Simulation summary

Crystal & Space group & System & Functional & Remark & Result \\
\hline
subsurface interstitial F under the Si/Ti-terminated C54-TiSi2(131) surface & - & axes a < b < c, the most weakly bound atom of an adsorbed layer of 5.4 F atoms/nm² (4 per cell), with the others left on the surface, most stable site up to 2.15 Å deep & RPBE on rescaled rev-vdW-DF2 geometries & the same calculation in rev-vdW-DF2 missed its lab check on pure metals & energy relative to the F adatom 2.59 eV \\
β-Si3N4(10-10) covered with NH2 (4.5 nm⁻²) and NH (4.5 nm⁻²) & - & band of the antisymmetric Hf-N stretch of N bonded to two C and Hf (mixed with the rock of CH3 bonded to N; one mode per cell) at the reacting site after the step N-H* + Hf(NMe2)4 → N-Hf(NMe2)3* + HNMe2, 1.3 nm² cell & DFT-PBEsol & such values missed their lab check in r2SCAN+rVV10; the product may have lower forms; less sure, as it couples to atoms that were held & harmonic frequency 495 1/cm \\
magnesium monoxide & No. 225 & B_Mg-F_O, charge 0, Cs symmetry, local vibrational mode: the highest of 2 & DFT (r2SCAN) & its lab check passed, but had no case like this & harmonic vibrational frequency 968 1/cm; mode wavenumber in the harmonic approximation (defect B as B-10 rather than B-11) 1001 1/cm \\
beta-gallium sesquioxide & No. 12 & Ca_Ga-Si_Ga, charge +1, spin 1/2, on the Ga site with 4 O at a mean 1.84 Å and the Ga site with 6 O at a mean 2.00 Å, about C1 symmetry, nucleus: Si with 4 O at 1.62 to 1.66 Å, part of the defect, 4.82 Å from the atom with the most spin & PBEsol on HSE06 geometries & the isotropic part lacks core polarization & Si-29 contact hyperfine constant 0.01 MHz; anisotropic HF interaction constant b for ²⁹Si (defined by A∥ = a + 2b) -0.09 MHz \\
Br-covered InP(110) at a coverage of 2.7 Br atoms/nm², starting from the clean surface & - & removal of one surface atom as PBr3(g), 1.47 nm² cell & HSE06//r2SCAN+rVV10 & not checked against measurements; a rebuilt layer, which a real surface needn't reach; an upper bound & ΔE_removal at the most favorable site found, with any ligands drawn from the surface 4.03 eV \\
amorphous InGaZnO4 (cooled at 270 K/ps) & - & Ga atom (bonded to 4 O; to 5 O without the defect; 2.96 Å from the defect) at an O vacancy with one H 3.6 Å away (charge -1; as H on metal; the missing O was bonded to 2 In and 1 Ga; the metals nearest to the vacant site are Zn at 1.5 Å, In at 1.9 Å, Zn at 2.1 Å, Zn at 2.6 Å and Ga at 3.0 Å) & DFT (r2SCAN) & not checked against measurements; a learned potential made the glass; metals trap two of the electrons, and in HSE06 such forms are almost never as stable as charge +1; includes a lasting rearrangement of the glass; without the cell's charged background, about 0.2 eV higher per unit of positive charge; with the core hole its sign may differ & Ga 1s binding energy shift without final-state effects, relative to the Ga average in the defect-free film -0.14 eV; ΔEB(Ga 1s, initial state) with respect to the same site in the defect-free cell 0.20 eV \\
single Y adatom on 1L-MoTe2 & - & - & transition-state theory on rev-vdW-DF2 with r2SCAN+rVV10's prefactor & the same calculation in r2SCAN+rVV10 missed its lab check on barriers; a closer site of lower spin may have been missed & hop frequency per pathway in the easiest direction at 25 °C 100000 s⁻¹; hop frequency per pathway in the easiest direction at 100 °C 3.1e+06 s⁻¹; hop frequency per pathway in the easiest direction at 250 °C 1.5e+08 s⁻¹; hop frequency per pathway in the easiest direction at 400 °C 1.3e+09 s⁻¹ \\
indium gallium oxide (amorphous, 1 In per 5 Ga) & - & O atom (bonded to 3 Ga; 2.71 Å from the defect) at interstitial H (charge -1; as H on metal; nearest metals Ga at 1.6 Å, In at 2.1 Å, Ga at 3.0 Å, Ga at 3.0 Å and Ga at 3.3 Å) & DFT (r2SCAN) & not checked against measurements; a learned potential made the glass; usually not the lowest form at this charge; without the cell's charged background, about 0.2 eV higher per unit of positive charge; with the core hole its sign may differ & O 1s binding energy shift without final-state effects, relative to the O average in the defect-free film -0.53 eV; ΔEB(O 1s, initial state) with respect to the same site in the defect-free cell 0.01 eV \\
carbon & No. 227 & Mg_C-H_i, charge 0, spin 1/2, about Cs symmetry, nucleus: Mg with 1 H at 1.56 Å and 10 C at 1.80 to 2.49 Å, part of the defect, 1.8 Å from the atom with the most spin & r2SCAN on HSE06 geometries & the sign means little, as η is near 1 & CQ(²⁵Mg) -28.5 MHz \\
monoclinic hafnium(IV) oxide & - & W_Hf-V_Hf, charge -1, spin 1/2, about C1 symmetry, nucleus: W with 7 O at 1.75 to 2.30 Å, part of the defect, 3.67 Å from the atom with the most spin & hybrid DFT (HSE06) & transition-metal guests' couplings missed their lab check; this charge is never the stable one; the PAW potential made test molecules' isotropic parts too large; the isotropic part lacks core polarization; in a test radical the isotropic part was over 25% off the all-electron value & ¹⁸³W isotropic hyperfine coupling constant -0.47 MHz \\
rutile tin(IV) oxide & - & Cd_Sn center, charge 0, spin 1, about D2h symmetry, nucleus: Sn with 6 O at 2.05 to 2.07 Å, 2.05 Å from the atom with the most spin, mean of 8 alike & r2SCAN on HSE06 geometries & - & Voronoi spin population of the atom -0.001 electrons \\
GaAs (F-43m) at 6.25% Sn occupancy of the As site (1.4×10²¹ Sn atoms per cm³) & - & periodic array of neutral dopants, at the undoped r2SCAN lattice, no spin-orbit coupling & DFT (r2SCAN) & the same calculation in HSE06 missed its lab check & optical band gap widening 0.407 eV \\
bare Al(111) surface & - & C atom (in C5O5W; bonded to O and W; one of 5 alike) of the adsorbed product of the step W(CO)6 → W(CO)5* + CO*, coverage 0.91 per nm² & PBEsol ΔSCF on r2SCAN+rVV10 geometries & its lab check passed, but had no case like this; the product may have lower forms & C 1s core-level binding energy relative to EF (calibrated against one experimental peak) 286.27 eV \\
hafnium zirconate & No. 7 & S_O center, polar orthorhombic phase, Hf and Zr in alternate (001) planes, charge +1, spin 1/2, on the O site with 2 Hf and 1 Zr at a mean 2.11 Å, about C1 symmetry, nucleus: O with 2 Hf at 2.07 to 2.20 Å and 1 Zr at 2.17 Å, 2.6 Å from the atom with the most spin & PBEsol on HSE06 geometries & this charge is never the stable one & isotropic hyperfine parameter a for ¹⁷O -17.3 MHz; A_dip(¹⁷O) (A∥ = A_iso + 2A_dip) -18.2 MHz; Voronoi spin population of the atom 0.117 electrons \\
corundum (aluminum(III) oxide) & - & C_O-Si_Al, charge +1, spin 1, about C1 symmetry, nucleus: Al with 5 O at 1.83 to 2.03 Å and 1 C at 2.14 Å, 2.14 Å from the atom with the most spin & r2SCAN on HSE06 geometries & - & ²⁷Al quadrupolar coupling constant 3.15 MHz; Voronoi spin population of the atom 0.034 electrons \\
zinc-blende ZnS & No. 216 & S_Zn center, charge +2, Cs symmetry, local vibrational mode: the 3rd highest of 3 found about its light atoms, mostly of atoms other than the defect's S, in a phonon gap & DFT (r2SCAN) & its lab check passed, but had no case like this; the structure may be metastable in r2SCAN; the ground state's spin is unsure; the defect has a further local mode, which wasn't calculated & harmonic vibrational frequency 238 1/cm; harmonic vibrational frequency (64-site supercell, single k-point) 236 1/cm; harmonic frequency with ³⁴S substituted for the defect's ³²S 238 1/cm; harmonic wavenumber (³⁴S in place of ³²S at an S 1.98 Å from the defect's S) 236 cm-1 \\
ZrO2 + 3.12 at.% Al + 3.12 at.% V (cation basis), orthorhombic Pbca, antipolar & - & stress-free, one quasi-random Zr30AlVO64 cell & DFT (LDA) & not checked against measurements & ΔE relative to the polar Pca2_1 phase -6.4 meV per formula unit \\
Hf diffusion along the (11-22)[1-100] symmetric tilt grain boundary in hcp Ru & - & - & DFT (r2SCAN) & this method missed its lab check & energy barrier for migration along [1-100] of the pair formed by Hf on a Ru site and a Ru vacancy 2.49 eV; energy barrier for migration along [11-2-3] of the pair formed by Hf on a Ru site and a Ru vacancy 1.97 eV \\
monoclinic zirconium(IV) oxide & No. 14 & Si_Zr-V_O, charge +1, spin 1/2, on the O site with 3 Zr at a mean 2.09 Å, about C1 symmetry, nucleus: Zr with 6 O at 2.04 to 2.35 Å, 3.82 Å from the atom with the most spin & r2SCAN on HSE06 geometries & hardly checked against measurements for such a metal; this charge is never the stable one; the orbital term is left out, and may be large; the isotropic part lacks core polarization; in a test radical the isotropic part was over 25% off the all-electron value & b(⁹¹Zr) (axial hf coupling, A∥ = a + 2b) -11.2 MHz \\
Al-doped wurtzite CdSe (P6₃mc) with Al on 2.78% of the Cd sites (4.9×10²⁰ cm⁻³) & - & periodic array of neutral dopants, at the undoped r2SCAN+rVV10 lattice, no spin-orbit coupling & TASK on r2SCAN geometries & not checked against measurements & Fermi level position above the CBM 0.948 eV \\
an O vacancy with 2 Y in place of 2 Hf beside it near the interface of monoclinic HfO2(001) on amorphous SiO2 & - & 0.2 Å into the monoclinic HfO2 from interface 1 & HISS & one site in one model; a metastable level in HSE06; the defect moves or rebonds away from this site; involves a charge at which the stack's own anions bond to each other; the same calculation in HSE06 missed its lab check & trap energy above the monoclinic HfO2 valence band, +2/+1 transition 2.17 eV \\
post-reaction adduct of the vapor-phase protonolysis Zr(N(CH3)2)4 + N2H4 → Zr(N(CH3)2)3(NH2NH) + HN(CH3)2 & - & singlet & ωB97X-D3(BJ) & - & d(H–N) for the bond formed by the reaction 1.01 Å; Mayer bond order of the new H–N bond made by the reaction 0.94 \\
hafnium metal & No. 194 & C_i center, most stable site, C next to 6 Hf & DFT (r2SCAN) & rough, from a coarse k-mesh & V_rel 7.2 Å3 \\
TS2 (Si(OH)F2-OSiH3 + HF, Si–O cleavage, SiO2 cluster model, aq.) & - & 6 further explicit waters, etchant at 1 mol/L, associative path; at this point: H transfer & ωB97M-V/SMD//B3LYP-D4 & - & WBI of the Si–O bond to the leaving group 0.45; intrinsic atomic orbital (IAO) charge on the Si center 2.01 e; IAO atomic charge on the departing O atom -0.89 e \\
amorphous In-Ga-Zn oxide (In:Ga:Zn = 3:1:2) & - & O atom (bonded to 1 In, 1 Ga and 1 Zn; 2.18 Å from the defect) at interstitial H (charge +1; as a hydroxyl; nearest metals Zn at 2.3 Å, Zn at 2.5 Å, Zn at 2.8 Å, Ga at 3.1 Å and Zn at 3.1 Å) & HSE06 on r2SCAN geometries & such values missed their lab check; a learned potential made the glass & electric quadrupole coupling constant C_Q of the O-17 nucleus 4.54 MHz \\
α-cristobalite SiO2(101) with 4.9 single silanols per nm² & - & band of the torsion of OH bonded to Si (one mode per cell) at the reacting site before the step O-Hf(OMe)3* + H2S → O-Hf(OMe)2(SH)* + MeOH (earlier: Hf(OMe)4 monomer binds at O-H and loses OMe as MeOH), 1.6 nm² cell & DFT-PBEsol & such values missed their lab check in r2SCAN+rVV10 & harmonic frequency 766 1/cm \\
SiH3OCH3 bound to the Si-terminated (210) face of HfSi (unit cell with b < c < a) & - & - & r2SCAN+rVV10//rev-vdW-DF2 & the same calculation in rev-vdW-DF2 missed its lab check & ΔE_ads (negative for stable adsorption) -1.79 eV; reaction energy of formation from gaseous CH4, H2O, SiH4 and H2 -1.23 eV \\
a-Al2O3-coated a-In3GaZn2O8 & - & O atom (bonded to 3 Al at 1.73 to 2.04 Å; 5.0 Å from the defect's centre; 4.3 Å into the amorphous Al2O3 from the interface) at an O vacancy (charge 0; 0.4 Å into the amorphous Al2O3 from the interface) in a stack & hybrid DFT (HSE06) & one small model of the interface & q_O (IAO, ground state) -0.91 e \\
4H-SiC(000-1) with bilayer-height steps and H termination away from the reaction site & - & reaction H(g) + F* → HF(g) (abstraction by a radical) at a surface Si atom at a step's edge, a neighbouring Si bears H, 2.62 nm² cell & rev-vdW-DF2//r2SCAN+rVV10 & r2SCAN+rVV10 missed its lab check on barriers & activation energy from the adsorbed state 1.23 eV; saddle-point energy relative to the separated reactants 1.14 eV; Eb,rev referenced to the adsorbed products 1.05 eV; max(Ej − Ei) over all states i and later states j of the reaction path, including the desorbed state 1.23 eV \\
luzonite AlAs4Ga3 & No. 215 & Mn_i center, an ordered alloy & DFT (r2SCAN) & - & Q_Bader(Mn), q = +2 0.96 e; Q_Bader(Mn), q = +1 0.73 e; Q_Bader(Mn), q = 0 0.53 e \\
SiH3N(CH3)2* → N(CH3)2* + SiH3* on Si-terminated CoSi2(111) with 16.1 preadsorbed Si atoms/nm² & - & 1.12 nm² cell & harmonic transition-state theory on optB88-vdW//rev-vdW-DF2 & the same calculation in rev-vdW-DF2 missed its lab check on clean surfaces' barriers; may be too fast, as any rise to the separated fragments isn't counted & base-10 logarithm of the forward reaction rate constant in s⁻¹ at 200 °C 8.5; base-10 logarithm of the forward reaction rate constant in s⁻¹ at 300 °C 9.3; base-10 logarithm of the forward reaction rate constant in s⁻¹ at 400 °C 9.8; base-10 logarithm of the reactive sticking coefficient at 300 °C -2.7 \\
a shorted capacitor of monoclinic (P21/c) Hf0.5Zr0.5O2 (001) between Pt(110) electrodes & - & 8 cation planes thick, ordered alloy, clamped to the polar phase's lattice, twofold axis a along the polar phase's long axis, fcc Pt strained to fit the film, abrupt single-domain model, at the wider of its two interfaces & r2SCAN+rVV10 & not checked against measurements; the electrode is strained by up to 5.7%; an electrode reconstructed & film–electrode spacing, measured from the outermost cations to the first electrode plane 2.57 Å; buckling Δz of the first electrode plane 0.91 Å; total Bader charge in the interface-side half of the electrode slab -0.54 e/nm²; ⟨q_Bader⟩ of the film's outermost O atoms -1.15 e; maximum protrusion of film oxygen beyond the film's outermost cations 1.19 Å \\